DFT results

| formula | case | functional | result |
|---|---|---|---|
| transition state for the gas-phase protolysis reaction Pt(CH2CHCH2)2 + HCOOH → Pt(CH2CHCH2)(HCOO) + CH3CHCH2 | singlet path | ωB97X-D3(BJ) | bond-forming H···C distance 1.48 Å; Mayer bond order of the forming H-C bond 0.46 |
| the gas-phase reaction Hf(CH3O)(MeCp)2(CH3) + HOSiH2OSiH2OH → Hf(OSiH2OSiH2OH)(CH3O)(MeCp)(CH3) + MeCpH | second reactant: a molecular model of a pair of neighbouring silanols; surface modeled: silica; MeCpH: 1-methylcyclopentadiene | ωB97X-D3(BJ) | H–C internuclear separation for the new bond in the second-listed product 1.11 Å; Mayer bond order of the new H-C bond in the second product 0.92 |
| the transition state of the gas-phase reaction Hf(CH3)2Cp2 + SiH3OH → Hf(OSiH3)(CH3)2Cp + CpH | singlet path; second reactant: a molecular model of a lone silanol, in its smallest model; surface modeled: silica | ωB97X-D3(BJ) | bond-forming H···C distance 1.38 Å; Mayer bond order of the forming H-C bond 0.50 |
| transition state of the gas-phase reaction Ru(EtCp)(dmpd) + Si(NH2)4 → Ru(NHSi(NH2)3)(EtCp) + Hdmpd | singlet path; second reactant: a molecular model of an amino group; surface modeled: silicon nitride; Hdmpd: 2,4-dimethyl-1,3-pentadiene, dmpd: 2,4-dimethylpentadienyl | ωB97X-D3(BJ) | bond-forming H···C distance 1.32 Å; Mayer bond order of the forming H-C bond 0.62 |
| the product complex of the gas-phase protolysis Pt(CH2CHCH2)2 + CH3OH → Pt(CH2CHCH2)(CH3O) + CH3CHCH2 | singlet | ωB97X-D3(BJ) | r_H–C (bond formed during the reaction) 1.10 Å; Mayer bond order (MBO) of the H–C bond created during the reaction 0.95 |
| the reactant complex of the gas-phase reaction Al(CH3CH(CH3)O)(CH3)2 + cyclo[NHSiH2NHSiH2] → Al(cyclo[NSiH2NHSiH2])(CH3CH(CH3)O)(CH3) + CH4 | singlet; second reactant: a molecular model of a silazane ring of two Si; surface modeled: silicon nitride | ωB97X-D3(BJ) | r_H–C (bond formed during the reaction) 3.33 Å; Mayer bond order (MBO) of the H–C bond created during the reaction 0.00 |
| the transition state of the gas-phase protolysis Ir(EtCp)(chd) + HI → Ir(chd)I + EtCpH | singlet path; EtCpH: 1-ethylcyclopentadiene, chd: 1,3-cyclohexadiene | ωB97X-D3(BJ) | bond-forming H···C distance 1.16 Å; Mayer bond order of the forming H-C bond 0.76 |
| product complex of the gas-phase reaction Hf(N(CH3)2)3Cp + HOSiH2OSiH2OH → Hf(OSiH2OSiH2OH)(N(CH3)2)3 + CpH | singlet; second reactant: a molecular model of a pair of neighbouring silanols; surface modeled: silica | ωB97X-D3(BJ) | r_H–C (bond formed during the reaction) 1.11 Å; Mayer bond order (MBO) of the H–C bond created during the reaction 0.90 |
| transition state of the gas-phase reaction Ru(C2H5)Cp(CO)2 + C6H5OH → Ru(OC6H5)(C2H5)(CO)2 + CpH | singlet path; second reactant: a molecular model of a phenolic hydroxyl; surface modeled: an oxidised carbon mask, or a resist | ωB97X-D3(BJ) | bond-forming H···C distance 1.30 Å; Mayer bond order of the forming H-C bond 0.57 |
| the gas-phase protolysis Pt(CH2CHCH2)2 + CH3OH → Pt(CH2CHCH2)(CH3O) + CH3CHCH2 | - | ωB97X-D3(BJ) | H–C internuclear separation for the new bond in the second-listed product 1.10 Å; Mayer bond order of the new H-C bond in the second product 0.96 |
| transition state of the gas-phase silylation Pt(MeCp)(CH3)3 + SiH4 → Pt(SiH3)(CH3)3 + MeCpH | singlet path; MeCpH: 1-methylcyclopentadiene | ωB97X-D3(BJ) | bond-forming H···C distance 1.57 Å; Mayer bond order of the forming H-C bond 0.36 |
| transition state of the gas-phase reaction Hf(CH3O)3Cp + SiF(OH)(OSiH3)2 → Hf(OSiF(OSiH3)2)(CH3O)3 + CpH | singlet path; second reactant: a molecular model of a silanol beside a fluoride; surface modeled: silica | ωB97X-D3(BJ) | bond-forming H···C distance 1.40 Å; Mayer bond order of the forming H-C bond 0.48 |
| product complex of the gas-phase protolysis Mo(CH2CHCH2)Cp(CO)2 + HCOOH → Mo(CH2CHCH2)(HCOO)(CO)2 + CpH | singlet | ωB97X-D3(BJ) | r_H–C (bond formed during the reaction) 1.10 Å; Mayer bond order (MBO) of the H–C bond created during the reaction 0.93 |
| reactant complex of the gas-phase reaction Hf(CH3)2Cp2 + Si(OH)(CH3)(OSiH3)2 → Hf(OSi(CH3)(OSiH3)2)(CH3)2Cp + CpH | singlet; second reactant: a molecular model of a silanol beside a methyl; surface modeled: a low-k organosilicate | ωB97X-D3(BJ) | r_H–C (bond formed during the reaction) 2.96 Å; Mayer bond order (MBO) of the H–C bond created during the reaction 0.00 |
| complex between the products Pt(CH2CHCH2)(NH2NH) and CH3CHCH2 of the gas-phase Pt(CH2CHCH2)2 + N2H4 protolysis | singlet | ωB97X-D3(BJ) | r_H–C (bond formed during the reaction) 1.10 Å; Mayer bond order (MBO) of the H–C bond created during the reaction 0.96 |
| the gas-phase reaction HF + Si(CH3)(OSiH3)3 → CH4 + SiF(OSiH3)3 | second reactant: a molecular model of a methyl; surface modeled: a low-k organosilicate | ωB97X-D3(BJ) | H-C distance (new bond, first product) 1.10 Å; BO_Mayer(H–C) of the new bond in product 1 1.00; Si–F internuclear separation for the new bond in the second-listed product 1.58 Å; Mayer bond order of the new Si-F bond in the second product 1.22; Hirshfeld atomic charge of silicon at the reaction centre in the second product 0.63 e |
| transition state of the gas-phase silylation Ru(EtCp)(dmpd) + SiH4 → Ru(EtCp)(SiH3) + Hdmpd | singlet path; Hdmpd: 2,4-dimethyl-1,3-pentadiene, dmpd: 2,4-dimethylpentadienyl | ωB97X-D3(BJ) | bond-forming H···C distance 1.56 Å; Mayer bond order of the forming H-C bond 0.35 |
| product complex of the gas-phase silylation TiCpCl3 + SiH4 → Ti(SiH3)Cl3 + CpH | singlet | ωB97X-D3(BJ) | r_H–C (bond formed during the reaction) 1.10 Å; Mayer bond order (MBO) of the H–C bond created during the reaction 0.91 |
| transition state for gas-phase addition of HCHO to MoO2Cl2 to form Mo(HCOO)(OH)Cl2 | triplet path, step 2 of 2 | ωB97X-D3(BJ) | scissile H–C bond distance 1.33 Å; Mayer bond order of the reaction's scissile H–C bond 0.53; r_H–O (bond formed during the reaction) 1.38 Å; Mayer bond order (MBO) of the H–O bond created during the reaction 0.30; r_C–O (bond formed during the reaction) 1.42 Å; Mayer bond order (MBO) of the C–O bond created during the reaction 0.83 |
| reactant complex of the gas-phase reaction RuCp2 + Si(OH)4 → Ru(OSi(OH)3)Cp + CpH | singlet; second reactant: a molecular model of a silanol, in a model with no Si-H; surface modeled: silica | ωB97X-D3(BJ) | r_H–C (bond formed during the reaction) 2.53 Å; Mayer bond order (MBO) of the H–C bond created during the reaction 0.00 |
| the gas-phase reaction CoCp(CO)2 + Si(NH2)4 → Co(NHSi(NH2)3)(CO)2 + CpH | second reactant: a molecular model of an amino group; surface modeled: silicon nitride | ωB97X-D3(BJ) | H–C internuclear separation for the new bond in the second-listed product 1.11 Å; Mayer bond order of the new H-C bond in the second product 0.92 |
| product complex of the gas-phase protolysis Pt(MeCp)(CH3)3 + HCOOH → Pt(HCOO)(CH3)3 + MeCpH | singlet; MeCpH: 1-methylcyclopentadiene | ωB97X-D3(BJ) | r_H–C (bond formed during the reaction) 1.10 Å; Mayer bond order (MBO) of the H–C bond created during the reaction 0.92 |
| transition state of the gas-phase protolysis Rh(cod)Cp + N2H4 → Rh(NH2NH)(cod) + CpH | singlet path; cod: 1,5-cyclooctadiene | ωB97X-D3(BJ) | bond-forming H···C distance 1.22 Å; Mayer bond order of the forming H-C bond 0.67 |
| product complex of the gas-phase protolysis Mo(CH2CHCH2)Cp(CO)2 + N2H4 → Mo(CH2CHCH2)(NH2NH)(CO)2 + CpH | singlet | ωB97X-D3(BJ) | r_H–C (bond formed during the reaction) 1.11 Å; Mayer bond order (MBO) of the H–C bond created during the reaction 0.90 |